Calculated properties

## 9R Li in R-3m, r2SCAN structure
DFT (PBEsol) results
ρ₀λ product along a (constant mean free path approximation): 9.89 ×10⁻¹⁶ Ω m²
product of bulk resistivity and electron mean free path for current along c, with constant mean free path: 9.75 ×10⁻¹⁶ Ω m²
resistivity × mean free path (constant MFP, based on direction-averaged conductivity): 9.84 ×10⁻¹⁶ Ω m²

## gas-phase dissociative ionization e⁻ + TeHPh → TePh + H⁺ + 2 e⁻
ωB97M-V//ωB97X-D3(BJ) results
remark: not checked against measurements
thermochemical threshold at 0 K: 16.05 eV

## Al$_{3}$Zr in #221, zirconium atoms randomly occupying aluminum lattice sites, c = 5.8/100 per lattice site, or 8% relative to Al sites only
r2SCAN on PBEsol geometries results
N(E$_{F}$): 0.39 states/(eV atom)

## Si(100)-(2×1), with one H on each dimer atom, etch step (*Ge)2(*SiH)SiH + HCl(g) → (*Ge)(*SiH)SiHCl + *GeH (HCl breaking the Si-Ge back bond; Ge in place of two of the site's Si neighbours), 1.18 nm² cell
ωB97M-V//r2SCAN+rVV10 results
remark: not checked against measurements
adsorption energy before reaction (negative if bound): -0.19 eV
reaction energy referenced to the separated reactants: -0.14 eV

## 4H-SiC in #186, $\mathrm{Sc_{Si}}$–$\mathrm{H_{i}}$, 4H polytype, charge -2, Cs symmetry, local vibrational mode: the 2nd highest of 3
PBEsol at r2SCAN's lattice results
harmonic wavenumber for a supercell of 96 lattice sites with single-k-point sampling: 1301 cm⁻¹

## SiH2(NHtBu)2 adsorbed on amorphous Al2O3 with 7.2 OH per nm², coverage 0.45 × 10¹⁴ cm⁻², molecular state
r2SCAN+rVV10 results
remark: one small patch, and a learned potential made the glass; the surface is metastable, as it has a lower form
minimum H-bond length, surface O-H···N (H···acceptor distance): 1.70 Å
maximum change in Si–N bond length upon adsorption: 0.034 Å
maximum change in C–N bond length upon adsorption: 0.029 Å
maximum change in N–H bond length upon adsorption: 0.015 Å

## O vacancy near the interface of monoclinic HfO$_{2}$(001) on amorphous SiO$_{2}$, 0.5 Å into the monoclinic HfO2 from interface 2, at a site bonded to 2 Hf + 1 Si
HSE06 hybrid DFT results
remark: one site in one model; this method missed its lab check
Fermi-contact term A$_{iso}$ for Hf-177, atom of highest spin density, q = -1: 30.9 MHz

## gas-phase reaction Mg(NEt2)2 + H2O → Mg(NEt2)(OH) + HNEt2
r2SCAN-D4//PBE0-D3(BJ) results
remark: not checked against measurements
enthalpy of reaction at 298 K: -54.7 kJ mol⁻¹

## adsorbed SiH$_{3}$ on Ru(0001)
optB88-vdW//rev-vdW-DF2 results
remark: the same calculation in rev-vdW-DF2 missed its lab check
formation energy (reference species: SiH$_{4}$(g), H$_{2}$(g)): -2.37 eV

## amorphous ternary oxide containing indium and zinc in a mole ratio of 1 to 2, O atom (bonded to 2 In and 2 Zn; 3.16 Å from the defect) at an O vacancy holding one H (charge +1; as H on metal; the missing O was bonded to 4 In; nearest metals In at 1.9 Å, In at 2.2 Å, In at 2.5 Å, Zn at 2.9 Å and In at 2.9 Å)
r2SCAN meta-GGA results
remark: such values missed their lab check; a learned potential made the glass
¹⁷O QCC (C_Q): 2.72 MHz
asymmetry parameter of the nuclear quadrupole interaction: 0.50

## the transition state of the gas-phase abstraction WOF4 + CH3 → WOF3 + CH3F, doublet path
ωB97X-D3(BJ) results
length of the breaking W–F bond: 1.94 Å
Mayer bond order of the breaking W–F bond: 0.69
forming C–F bond length: 1.92 Å
MBO(C···F) for the bond being formed: 0.26

## the gas-phase dissociative electron attachment e⁻ + GeH3(NMe2) → GeH2(NMe2) + H⁻
CCSD(T)//ωB97X-D3(BJ) results
remark: not checked against measurements
thermochemical threshold at 0 K: 2.68 eV

## single-silanol-terminated (101) surface of α-cristobalite SiO$_{2}$ with a hydroxyl density of 4.9 nm⁻², etch step (*O)3SiH + HCl(g) → (*O)2SiHCl + *OH (HCl breaking the Si-O back bond), simulation cell of 1.63 nm²
HSE06-D3(BJ)//r2SCAN+rVV10 results
remark: r2SCAN+rVV10 missed its lab check on barriers
E$_{act}$ (adsorbed reactants → TS): 1.49 eV
ΔE‡ measured from the separated reactants: 1.00 eV
reverse activation energy: 0.39 eV

## Mo(PF$_{3}$)$_{4}$ adsorbed on the Si-terminated Mo$_{3}$Si(110) surface
rev-vdW-DF2 results
remark: this method missed its lab check
formation energy taking Mo(s), HF(g), PH$_{3}$(g) and H$_{2}$(g) as the reference states: -9.08 eV

## gas-phase DEA channel ZnH(SH) + e⁻ → ZnH⁻ + SH
ωB97M-V//ωB97X-D3(BJ) results
remark: not checked against measurements
thermochemical threshold at 0 K: 2.86 eV

## Al$_{0.67}$Sc$_{0.33}$N in the flat-layer P6_3/mmc-type hexagonal structure (planarity imposed), 33.3% of cation sites occupied by Ga, zero external stress, random alloy modelled by one Sc$_{16}$Al$_{16}$Ga$_{16}$N$_{48}$ SQS
DFT (PBEsol) results
remark: the same calculation in HSE06 missed its lab check
calculated band gap E$_{g}$ (counting any defect levels): 1.73 eV

## amorphous ternary oxide containing gallium and zinc in a mole ratio of 1 to 2, O atom (bonded to 4 Zn; 3.24 Å from the defect) at an O vacancy (charge 0; the missing O was bonded to 1 Ga and 3 Zn; nearest metals Zn at 1.5 Å, Ga at 1.7 Å, Zn at 2.0 Å, Zn at 3.1 Å and Zn at 3.2 Å)
r2SCAN meta-GGA results
remark: not checked against measurements; a learned potential made the glass; with the core hole its sign may differ
O 1s BE shift (initial state only) vs. mean O BE of the defect-free film: -0.21 eV
initial-state O 1s core-level shift (CLS) from the same atom's binding energy in the pristine structure: -0.04 eV

## protolytic cleavage of a ligand from TaCl$_{5}$ by CH$_{3}$CH(CH$_{3}$)OH yielding Ta(CH$_{3}$CH(CH$_{3}$)O)Cl$_{4}$ and HCl in the gas phase
PBE0-D3(BJ)//ωB97X-D3(BJ) results
remark: the same calculation in ωB97M-V missed its lab check on transition metals' reaction enthalpies
ΔH$_{rxn}$ at 298 K: -37.0 kJ mol⁻¹

## hydroxylated m-HfO$_{2}$(-111) slab with 2.3 singly coordinated and 2.3 bridge-bonded OH groups per nm² of surface, surface Hf atom (bonded to 6 O, and to O of the adsorbate; 1.9 Å below the adsorbate-free surface's top heavy atom; one of 2 alike) beside intact adsorbed CoCp(CO)2, at a coverage of 0.76/nm²
PBEsol ΔSCF on r2SCAN+rVV10 geometries results
remark: its lab check passed, but had no case like this; its calibration, in a metal, may not carry over; a bond of the surface opens; less sure, as electrons probably drifted into a level that the hole pulls down; less sure for a transition metal in a compound
hafnium 4f7/2 ionisation energy referred to the adsorbate-free surface's vacuum level after calibration against a single measured line: 21.11 eV

## lithium–neon neutral-atom pair in isolation, pair energy minus the sum of the isolated-atom energies, lowest state found
scalar-relativistic CCSD(T) results
remark: not checked against measurements
interatomic potential energy U(r) at r = 1.2 Å: 3.447 eV
interatomic potential energy U(r) at r = 1.3 Å: 2.107 eV
interatomic potential energy U(r) at r = 1.4 Å: 1.314 eV
interatomic potential energy U(r) at r = 1.5 Å: 0.847 eV
interatomic potential energy U(r) at r = 1.6 Å: 0.571 eV
interatomic potential energy U(r) at r = 1.8 Å: 0.313 eV

## the gas-phase dissociative electron attachment e⁻ + Sb(OMe) → Sb⁻ + OCH3
PBE0-D3(BJ)//ωB97X-D3(BJ) results
remark: not checked against measurements
thermochemical threshold at 0 K: 1.33 eV

## chlorine–thallium neutral-atom pair in isolation, pair energy minus the sum of the isolated-atom energies, lowest state found
scalar-relativistic ωB97M-V results
remark: not checked against measurements; lacks spin-orbit coupling, which matters here
interatomic potential energy U(r) at r = 1.6 Å: 10.42 eV
interatomic potential energy U(r) at r = 1.8 Å: 1.789 eV
interatomic potential energy U(r) at r = 2 Å: -2.159 eV
interatomic potential energy U(r) at r = 2.2 Å: -3.821 eV

## amorphous MoO$_{3}$ with 4.1 × 10¹⁴ OH/cm² (model of Mo native oxide), HfCl4 adsorbed on a full inhibitor layer of aniline (bound by aniline + OH* → C6H6N* + H2O; 2.7 per nm²), less one molecule per cell,, at a gas pressure of 10 Pa, in a 1.46 nm² simulation cell
transition-state theory on rev-vdW-DF2//r2SCAN+rVV10 results
remark: not checked against measurements; one patch of a glass that a learned potential made; with estimated vibrations
log10 of the fractional coverage of physisorbed or chemisorbed intact molecules in equilibrium with the gas at 250 °C, not counting reactions: -2.7

## a-Al$_{2}$O$_{3}$/a-SiO$_{2}$ stack, Al atom (bonded to 4 O at 1.73 to 1.84 Å; 3.1 Å from the defect's centre; 2.9 Å into the amorphous Al2O3 from the interface) at interstitial H (charge -1; 2.2 Å into the amorphous Al2O3 from the interface) in a stack
HSE06 ΔSCF results
remark: atoms' shifts narrowly missed their lab check; one small model of the interface; includes a wider rearrangement of the stack; the frozen core made Al's shifts 12% off in test molecules
Al 2p chemical shift from the average binding energy in the bulk-like region of the amorphous Al$_{2}$O$_{3}$ in the absence of the defect: 0.17 eV